Calculated properties

Formula, Functional, Remark, per-path rate constant for interlayer exchange down the step at 25 °C [s⁻¹], per-path rate constant for interlayer exchange down the step at 100 °C [s⁻¹], per-path rate constant for interlayer exchange down the step at 250 °C [s⁻¹], per-path rate constant for interlayer exchange down the step at 400 °C [s⁻¹]
"a single Cu adatom at an A step (with a square microfacet), with Sb in every second site of its edge, of Cu(111)", transition-state theory on RPBE with r²SCAN+rVV10's prefactor, "the same calculation in r2SCAN+rVV10 missed its lab check on barriers; the adatom is metastable, as it's lower once it enters or rearranges the surface; the added element's arrangement is assumed; the prefactor is assumed, and may be tenfold off", 180000, 4.8e+06, 2e+08, 1.5e+09
"a single Rh adatom at an A step (with a square microfacet), with Ta in every second site of its edge, of Rh(111)", transition-state theory on PBEsol, "the same calculation in r2SCAN+rVV10 missed its lab check on barriers; the added element's arrangement is assumed; the prefactor is assumed, and may be tenfold off", 29000, 1.1e+06, 7.1e+07, 7.1e+08
single adatom of Ti at a step of type A (square microfacet) on Ru(0001), transition-state theory on PBEsol, "the same calculation in r2SCAN+rVV10 missed its lab check on barriers; the prefactor is assumed, and may be tenfold off", 360000, 9.4e+06, 3.9e+08, 3.1e+09
isolated Ir adatom at an Ag-alloyed B-type step edge on Ir(111) (Ag in alternate edge sites), transition-state theory on RPBE with r²SCAN+rVV10's prefactor, "the same calculation in r2SCAN+rVV10 missed its lab check on barriers; the adatom is metastable, as it's lower once it enters or rearranges the surface; the added element's arrangement is assumed; the prefactor is assumed, and may be tenfold off", 1200, 87000, 1.2e+07, 1.8e+08